With PBE+D3(BJ), we obtain for trigonal In3B5N8 [P3m1] a density of states within about 0.4 eV of the Fermi energy of 0.265 states/eV per atom.
Calculations on trigonal HfTa5C6 [P-3m1] with r2SCAN yield a density of states within about 0.4 eV of the Fermi energy of 0.285 states/eV per atom.
Calculations on tetragonal Nb4NaO5F [P4/mmm] (biaxially strained by +1% in the (001) plane) with optB88-vdW yield a density of states within about 0.4 eV of the Fermi energy of 0.242 states/eV per atom, an E_strain of 3.785 meV/atom and a mean in-plane normal stress in the tension-positive convention of 4.623 GPa.
Calculations on LuLaIr6B4 [P6/mmm] with PBEsol yield a density of states within about 0.4 eV of the Fermi energy of 0.361 states/eV per atom.
With PBE, we obtain for monoclinic NiPt3Ti4Si8 [Pm] (uniaxial strain ε = +1% along [001]) a density of states within about 0.4 eV of the Fermi energy of 0.588 states/eV per atom, an E_strain of 0.631 meV/atom and an applied uniaxial stress (σ > 0 for tension) of 1.176 GPa.
Calculations on monoclinic Sn3TaSe8 [P2/m] (biaxially strained by +1% in the (010) plane) with LDA (VWN) yield a density of states within about 0.4 eV of the Fermi energy of 0.235 states/eV per atom.
Calculations on Ti2NbMoS8 [C2/m] (+0.5% biaxial strain in the (100) plane) with PBEsol yield a density of states within about 0.4 eV of the Fermi energy of 0.479 states/eV per atom, an E_strain of 0.166 meV/atom and a mean in-plane normal stress in the tension-positive convention of 0.528 GPa.
With LDA, we obtain for monoclinic Ni2Co3Si10 [C2/m] (uniaxial strain ε = -2% along [100]) a density of states within about 0.4 eV of the Fermi energy of 0.213 states/eV per atom, an E_strain of 4.128 meV/atom and an applied uniaxial stress (σ > 0 for tension) of -5.522 GPa.
Calculations on hexagonal Ti3NbO8 [P63mc] with rev-vdW-DF2 (remark: doubtful) yield a density of states within about 0.4 eV of the Fermi energy of 0.324 states/eV per atom.
With PBEsol, we obtain for monoclinic Hf2SiN3 [C2/m] a density of states within about 0.4 eV of the Fermi energy of 0.225 states/eV per atom.
Calculations on hexagonal SnMo2WSe8 [P-6m2] with PBEsol yield a density of states within about 0.4 eV of the Fermi energy of 0.194 states/eV per atom.
With PBE, we obtain for orthorhombic Ti3NbSi8 [Pmm2] (uniaxial strain ε = +2% along [100]) (remark: doubtful: the average over energy may be far from the value at the Fermi level itself, and can even change the other way) a density of states within about 0.4 eV of the Fermi energy of 0.343 states/eV per atom.